First-principles data

Task: estimate the RPBE//rev-vdW-DF2 result for SiCl₃F* dissociation to SiCl₃* and F* on C54-phase TiSi₂(131) with mixed Si/Ti termination (indexed with a < b < c) (remark: the path may rise further; only an estimate, as no saddle converged; further bonds break past the saddle; the reactant is unbound in this method, so this means little).
Answer: E_TS − E_IS, with the adsorbed reactant as initial state 0.05 eV

Q: What does rev-vdW-DF2 give for the reaction SiH4* → SiH3* + H* on Si-terminated IrSi(011) (axes b < a < c) precovered with 8.9 Cl per nm² (1.57 nm² cell) (remark: this method missed its lab check on clean surfaces' barriers)?
A: The E_TS − E_IS, with the adsorbed reactant as initial state is 0.37 eV and the transition-state energy relative to the separately adsorbed products is 1.95 eV.

Q: What does r2SCAN+rVV10//rev-vdW-DF2 give for the reaction Rh(MeCp)(chd)* → Rh(cyclo[C(CH2)CHCHCHCH])(chd)* + H* on Rh(111) precovered with 5.7 NH per nm² (1.57 nm² cell, chd: 1,3-cyclohexadiene) (remark: the same calculation in rev-vdW-DF2 missed its lab check on clean surfaces' barriers; the barrier may be far too high, as the path may not begin at the reactant's lowest pose; the slab's lower magnetic state isn't used)?
A: The E_TS − E_IS, with the adsorbed reactant as initial state is 0.87 eV.

Task: estimate the RPBE//rev-vdW-DF2 result for the elementary step Si₃H₈* → SiH₃SiH₂SiH₂* + H* on CoSi(100) (Co/Si termination, CO precoverage 3.4 nm⁻²) (supercell area of 1.17 nm²) (remark: it may split as it lands; the top lies below the separated reactants or products).
Answer: E_TS − E_IS, with the adsorbed reactant as initial state -0.01 eV

Task: estimate the RPBE//rev-vdW-DF2 result for CH₂C(CH₂)NH₂_ads → CH₂C(CH₂)NH_ads + H_ads on aluminum-terminated NiAl(100).
Answer: E_TS − E_IS, with the adsorbed reactant as initial state 1.08 eV

Q: What does r2SCAN+rVV10//rev-vdW-DF2 give for the reaction cyclo[C(CHC)CCCHCH]* → cyclo[CCCCHCH]* + CHC* on Ru(10-15) precovered with 8.9 O per nm² (1.35 nm² cell) (remark: the same calculation in rev-vdW-DF2 missed its lab check on clean surfaces' barriers; the layer rearranges into a higher form than its reference, and a lower one may exist; the search may have missed a lower arrangement of the layer)?
A: The E_TS − E_IS, with the adsorbed reactant as initial state is 1.57 eV, the transition-state energy relative to the separately adsorbed products is 0.56 eV and the ΔΔE_TS (covered − clean, each vs. gas phase) is 2.35 eV.

Task: estimate the optB88-vdW//rev-vdW-DF2 result for the reaction Ir(cod)(Cp)* → Ir(cyclo[CCH2CH2CHCHCH2CH2CH])(Cp)* + H* on Ir(211) precovered with 7.7 O per nm² (1.82 nm² cell, cod: 1,5-cyclooctadiene) (remark: the same calculation in rev-vdW-DF2 missed its lab check on clean surfaces' barriers; the barrier may be too high, as the path starts above the reactants' lowest state; the barrier may be too low, as DFT didn't follow the whole path; DFT didn't follow the whole path).
Answer: E_TS − E_IS, with the adsorbed reactant as initial state 1.50 eV

Task: estimate the r2SCAN+rVV10//rev-vdW-DF2 result for the decomposition of Al(CH3)2(Cp)* into Al(CH₃)₂* and (Cp)* on Al/Ir-terminated IrAl(110) (remark: the same calculation in rev-vdW-DF2 missed its lab check; an adsorbate's ring lies on the surface, and has nearly left its metal).
Answer: E_TS − E_IS, with the adsorbed reactant as initial state 0.69 eV

Task: estimate the RPBE//rev-vdW-DF2 result for the decomposition of surface-bound SiHCl₃ to surface-bound SiCl₃ and H on Si-terminated CoSi₂(111) bearing a Cp precoverage of 4.0 per nm² (supercell area of 1.49 nm²) (remark: the layer has a lower arrangement that the search missed; the barrier may be too low, as DFT didn't follow the whole path; the reactant is unbound in this method, so this means little).
Answer: E_TS − E_IS, with the adsorbed reactant as initial state 2.16 eV

Q: What does optB88-vdW//rev-vdW-DF2 give for the reaction Al(CH3CH(CH2)CH3)(acac)* → Al(acac)* + CH3CH(CH2)CH3* on Al/Cu-terminated η2-CuAl(001) (axes b < c < a) (acac: acetylacetonate) (remark: the same calculation in rev-vdW-DF2 missed its lab check; the barrier may be too low, as DFT didn't follow the whole path; a much lower path may exist)?
A: The E_TS − E_IS, with the adsorbed reactant as initial state is 1.87 eV.

Q: What does optB88-vdW//rev-vdW-DF2 give for the reaction AlH(Cp)* → AlH* + (Cp)* on Al-terminated Ni2Al3(10-11) (remark: the same calculation in rev-vdW-DF2 missed its lab check)?
A: The E_TS − E_IS, with the adsorbed reactant as initial state is 0.35 eV.

Task: estimate the RPBE//rev-vdW-DF2 result for the reaction Hf(NH3)I* → Hf(NH2)I* + H* on Hf/N-terminated HfN(100) (remark: the barrier may be too low, as DFT didn't follow the whole path).
Answer: E_TS − E_IS, with the adsorbed reactant as initial state 0.48 eV

Task: estimate the optB88-vdW//rev-vdW-DF2 result for TaCl₅* ⟶ TaCl₄* + Cl* on a 7.2 nm⁻² Cl-precovered, Al-terminated Al₃Ta(110) surface (supercell area of 1.4 nm²) (remark: the same calculation in rev-vdW-DF2 missed its lab check on clean surfaces' barriers; the surface itself rearranges; the layer rearranges into a lower form than its reference; the barrier may be far too high, as the path may not begin at the reactant's lowest pose; counts from the reactant's rearranged layer; may include a further rebuilding of the surface; DFT didn't follow the whole path).
Answer: E_TS − E_IS, with the adsorbed reactant as initial state 1.27 eV

Task: estimate the r2SCAN+rVV10//rev-vdW-DF2 result for the elementary step RhCl₃* → RhCl₂* + Cl* on RhAl(110) (Al/Rh termination, CH₃CH(CH₂)CH₃ precoverage 3.0 nm⁻²) (supercell area of 1.01 nm²) (remark: the same calculation in rev-vdW-DF2 missed its lab check on clean surfaces' barriers; the layer rearranges into a higher form than its reference, and a lower one may exist; an adsorbed state may be short-lived; it may split as it lands).
Answer: E_TS − E_IS, with the adsorbed reactant as initial state 0.17 eV

Q: What does RPBE//rev-vdW-DF2 give for Si₂H₆* → 2 SiH₃* on Si-terminated Mo₃Si(110) with 3.0 CO/nm² preadsorbed (supercell area of 1.35 nm²) (remark: an adsorbate has partly split)?
A: The E_TS − E_IS, with the adsorbed reactant as initial state is 0.10 eV.

Task: estimate the RPBE//rev-vdW-DF2 result for Al(CH₃)₂Cl* → Al(CH₃)Cl* + CH₃* on θ-CuAl₂(001) (Al-terminated) with 2.2 dmap/nm² preadsorbed (1.83 nm² cell, dmap: 1-dimethylamino-2-propoxide) (remark: the surface itself rearranges; the layer rearranges into a higher form than its reference, and a lower one may exist; getting through the layer probably has a higher barrier).
Answer: E_TS − E_IS, with the adsorbed reactant as initial state 0.83 eV and saddle-point energy with respect to the gaseous reactant 0.42 eV